ordered Ba$_{0.5}$Ca$_{0.5}$Au (P4/mmm), zirconium incorporated on the calcium sublattice (Zr$_\text{Ca}$), 1 in every 8 substituted; HSE06; near-Fermi-level density of states (DOS, window half-width ≈ 0.4 eV) 0.603 states/eV per atom
RhGe$_{4}$ (P3$_{1}$21), aluminum incorporated on the germanium sublattice (Al$_\text{Ge}$) (site 1 of 3), 1 in every 24 substituted; PBEsol; near-Fermi-level density of states (DOS, window half-width ≈ 0.4 eV) 0.280 states/eV per atom
HfCoSi (Pnma), cadmium incorporated on the hafnium sublattice (Cd$_\text{Hf}$), 1 in every 8 substituted; vdW-DF-C09; near-Fermi-level density of states (DOS, window half-width ≈ 0.4 eV) 0.686 states/eV per atom
MnPSe$_{4}$ (C2/m); LDA; near-Fermi-level density of states (DOS, window half-width ≈ 0.4 eV) 0.336 states/eV per atom; spin polarization near the Fermi level 3.68 %; highest spin moment of any atom 3.038 Bohr magnetons
Sr$_{2}$Au$_{3}$CuGa$_{4}$ (C222); r2SCAN+SOC; near-Fermi-level density of states (DOS, window half-width ≈ 0.4 eV) 0.435 states/eV per atom
Ti$_{4}$WAl$_{2}$C$_{3}$ (R3m), neutral tungsten-site vacancy (V$_\text{W}$), 40 atoms per supercell; r2SCAN+SOC; near-Fermi-level density of states (DOS, window half-width ≈ 0.4 eV) 0.336 states/eV per atom
SrCuGaSi$_{2}$ (I$\bar{4}$m2), neutral interstitial carbon (C$_\text{i}$), 25 atoms per supercell; r2SCAN; near-Fermi-level density of states (DOS, window half-width ≈ 0.4 eV) 0.268 states/eV per atom
Ca$_{2}$PdCuAl$_{4}$ (Amm2); r2SCAN; near-Fermi-level density of states (DOS, window half-width ≈ 0.4 eV) 0.367 states/eV per atom
MgNbPd$_{6}$ (P4/mmm), neutral magnesium-on-niobium antisite defect (Mg$_\text{Nb}$), 32 atoms per supercell; PBEsol; near-Fermi-level density of states (DOS, window half-width ≈ 0.4 eV) 0.697 states/eV per atom
Ge3SiC (Cm), P substituting for C (next to 3 Ge and 1 Si), 1 in 6; r2SCAN; near-Fermi-level density of states (DOS, window half-width ≈ 0.4 eV) 0.109 states/eV per atom
Ti5Si4 (P41212), Ga substituting for Si (site 2 of 2), 1 in 16; HSE06; near-Fermi-level density of states (DOS, window half-width ≈ 0.4 eV) 0.455 states/eV per atom
HfZrAg (I4mm); r2SCAN+rVV10+SOC; near-Fermi-level density of states (DOS, window half-width ≈ 0.4 eV) 0.519 states/eV per atom
Pd$_{5}$CuGa$_{6}$ (C2/m), neutral copper-on-palladium antisite defect (Cu$_\text{Pd}$) (site 3 of 3), 36 atoms per supercell; r2SCAN-L (remark: doubtful: the average over energy may be far from the value at the Fermi level itself, and can even change the other way); near-Fermi-level density of states (DOS, window half-width ≈ 0.4 eV) 0.287 states/eV per atom
Hf$_{3}$Ge$_{2}$ (P4/mbm); HSEsol; near-Fermi-level density of states (DOS, window half-width ≈ 0.4 eV) 0.500 states/eV per atom
CoPtO$_{4}$ (I4$_{1}$md), aluminum incorporated on the cobalt sublattice (Al$_\text{Co}$), 1 in every 4 substituted; PBEsol; near-Fermi-level density of states (DOS, window half-width ≈ 0.4 eV) 0.568 states/eV per atom; spin polarization near the Fermi level -8.97 %; total magnetic moment per cell 3.517 Bohr magnetons; highest spin moment of any atom 0.804 Bohr magnetons
VCo6Ge (P4/mmm), In substituting for Ge, 1 in 4; r2SCAN+rVV10 (remark: doubtful); near-Fermi-level density of states (DOS, window half-width ≈ 0.4 eV) 0.819 states/eV per atom; spin polarization near the Fermi level -52.79 %; total magnetic moment per cell 32.51 Bohr magnetons; highest spin moment of any atom 1.749 Bohr magnetons
ordered Zr$_{0.4}$Ti$_{0.6}$C (Immm), scandium incorporated on the titanium sublattice (Sc$_\text{Ti}$) (site 2 of 2), 1 in every 15 substituted; r2SCAN; near-Fermi-level density of states (DOS, window half-width ≈ 0.4 eV) 0.152 states/eV per atom
La$_{2}$Mn$_{2}$CGe$_{2}$ (C2/m), neutral germanium-site vacancy (V$_\text{Ge}$), 28 atoms per supercell; r2SCAN+rVV10; near-Fermi-level density of states (DOS, window half-width ≈ 0.4 eV) 0.685 states/eV per atom; spin polarization near the Fermi level -7.88 %; total magnetic moment per cell 26.75 Bohr magnetons; highest spin moment of any atom 3.295 Bohr magnetons
cubic perovskite BaMoO$_{3}$ (Pm$\bar{3}$m), selenium incorporated on the molybdenum sublattice (Se$_\text{Mo}$), 25% Se doping; r2SCAN+SOC (remark: doubtful: the average over energy may be far from the value at the Fermi level itself, and can even change the other way); near-Fermi-level density of states (DOS, window half-width ≈ 0.4 eV) 0.340 states/eV per atom
Zr5NiSb3 (P63/mcm); r2SCAN+SOC; near-Fermi-level density of states (DOS, window half-width ≈ 0.4 eV) 0.623 states/eV per atom
Sc3IrO7 (C2221), neutral O vacancy (site 4 of 5), 44-atom cell; PBEsol (remark: not the ground state; doubtful: the cells may be in different spin or electronic states, so their differences needn't come from the stated change); near-Fermi-level density of states (DOS, window half-width ≈ 0.4 eV) 0.356 states/eV per atom; spin polarization near the Fermi level -20.03 %; total magnetic moment per cell 3.85 Bohr magnetons; highest spin moment of any atom 0.720 Bohr magnetons
Ni$_{3}$Si$_{4}$ (R$\bar{3}$m); HISS; near-Fermi-level density of states (DOS, window half-width ≈ 0.4 eV) 0.223 states/eV per atom
Bi$_{5}$S$_{7}$ (C2/m), neutral bismuth-site vacancy (V$_\text{Bi}$) (site 1 of 3), 36 atoms per supercell; PBEsol; near-Fermi-level density of states (DOS, window half-width ≈ 0.4 eV) 0.030 states/eV per atom
TaW$_{3}$S$_{4}$Se$_{4}$ (Imm2), neutral tantalum self-interstitial (Ta$_\text{i}$), 24 atoms per supercell; HSE06+D3(BJ); near-Fermi-level density of states (DOS, window half-width ≈ 0.4 eV) 0.200 states/eV per atom